Computed values

Calculations on Ir(hfac)(CO)2 adsorbed on Ir(211) precovered with 5.5 H per nm² (1.82 nm² cell, hfac: hexafluoroacetylacetonate) with rev-vdW-DF2 (remark: this method missed its lab check on clean surfaces) yield a ΔE_ads (negative for stable adsorption) of -2.89 eV.

With optB88-vdW//rev-vdW-DF2, we obtain for I(ads) on Mo3Si(110) (Si termination, N(CH3)2 precoverage 3.7 nm⁻²) (cell cross-section 1.35 nm^2) (remark: the same calculation in rev-vdW-DF2 missed its lab check on clean surfaces; the search may have missed a lower arrangement of the layer) a ΔE_ads (negative for stable adsorption) of -2.61 eV and a ΔΔE_ads vs. clean surface (positive = weaker binding) of -0.06 eV.

Calculations on CH2F2 on clean monoclinic HfO2(-111) (not dissociated, surface concentration 0.76E14 cm-2) with rev-vdW-DF2//r²SCAN+rVV10 (remark: not checked against measurements) yield a binding energy to the surface (negative if bound) of -0.65 eV.

With r²SCAN+rVV10, we obtain for pyridine adsorbed on Pt(111), with a quarter layer of O in fcc hollows (2×2) (coverage 0.94 per nm², intact) (remark: not checked against measurements; at best metastable, as a reacted form is lower in r2SCAN+rVV10) a binding energy to the surface (negative if bound) of -1.45 eV.

Calculations on C2H2 on Si(111) terminated by one H atom per surface Si atom (not dissociated, surface concentration 0.87E14 cm-2) with RPBE-D3//r²SCAN+rVV10 (remark: not checked against measurements) yield a binding energy to the surface (negative if bound) of -0.12 eV.

Calculations on SiH3(NiPr2) on GaN(0001) with the top Ga atoms 75% OH- and 25% H2O-covered (not dissociated, surface concentration 0.95E14 cm-2) with ωB97M-V//r²SCAN+rVV10 (remark: not checked against measurements; the slab has an unscreened polarization field; the surface is metastable, as it has a lower form) yield a binding energy to the surface (negative if bound) of -0.61 eV.

Calculations on NO adsorbed on Ru(0001) precovered with 1.3 cod per nm² (1.59 nm² cell, cod: 1,5-cyclooctadiene) with optB88-vdW//rev-vdW-DF2 (remark: the same calculation in rev-vdW-DF2 missed its lab check on clean surfaces) yield a ΔE_ads (negative for stable adsorption) of -2.96 eV.

Calculations on ScCl3 adsorbed on the (010) surface of ScSi with mixed Sc/Si termination (lattice parameters c < a < b) with RPBE//rev-vdW-DF2 (remark: the same calculation in rev-vdW-DF2 missed its lab check) yield a ΔE_ads (negative for stable adsorption) of -2.87 eV and a formation energy, ΔE_form, using solid Sc, HCl gas and H2 gas as references of -7.26 eV.

With r²SCAN+rVV10//rev-vdW-DF2, we obtain for Ti(CH3)Cl3 adsorbed on Al-terminated γ-TiAl(110) precovered with 6.6 C2H5 per nm² (cell cross-section 1.37 nm^2) (remark: the same calculation in rev-vdW-DF2 missed its lab check on clean surfaces; the surface itself rearranges; an adsorbed state may be short-lived; may include a further rebuilding of the surface; the slab's lower magnetic state isn't used) a ΔE_ads (negative for stable adsorption) of -0.48 eV.

With rev-vdW-DF2, we obtain for SiI3OCH(CH2N(CH3)2)(CH3) on the Ni/Si-terminated NiSi(010) surface (axis convention b < a < c) (remark: this method missed its lab check; the surface itself rearranges) a ΔE_ads (negative for stable adsorption) of -1.81 eV and a formation energy (against CH4(g), NH3(g), H2O(g), SiH4(g), HI(g) and H2(g)) of -0.17 eV.

With r²SCAN+rVV10, we obtain for N2 on pristine cubic (bixbyite) In2O3(111) (not dissociated, surface concentration 0.56E14 cm-2) a binding energy to the surface (negative if bound) of -0.24 eV.

Calculations on atomic I adsorbate/CoSi2(110) (mixed Co/Si termination) with optB88-vdW//rev-vdW-DF2 (remark: the same calculation in rev-vdW-DF2 missed its lab check) yield a ΔE_ads (negative for stable adsorption) of -2.58 eV and a ΔE_form (ref. HI(g) and H2(g)) of -1.51 eV.